First-principles data

θ-TaN (space group P-6m2) was studied in r²SCAN, where its shear modulus equals 258 GPa and its Young's modulus equals 624 GPa. In the lab, TaN (hexagonal) shows a Young's modulus of 590 GPa. The (312) surface of Ti6ZnSb (space group Pm-3) was studied in PBEsol, where its surface energy equals 2.00 J/m2.